a-InGaZnO4 (cooling rate 270 K/ps), O atom (bonded to 3 In and 1 Zn; 2.36 Å from the defect) at interstitial H (charge -1; as a hydroxyl; nearest metals Ga at 2.4 Å, In at 2.5 Å, Zn at 2.6 Å, In at 2.7 Å and Zn at 2.7 Å) by LAK on r2SCAN geometries (remark: such values missed their lab check; a learned potential made the glass; it may ionize in a larger cell; metals trap two of the electrons, and in HSE06 such forms are almost never as stable as charge +1; includes a lasting rearrangement of the glass) => ¹⁷O C_Q 1.45 MHz
amorphous form of Ga2O3, O atom (bonded to 3 Ga at 1.88 to 1.90 Å), defect-free, quenched sample 4 by r²SCAN (remark: such values missed their lab check; a learned potential made the glass) => ¹⁷O C_Q 5.82 MHz, electric-field-gradient (EFG) asymmetry η 0.15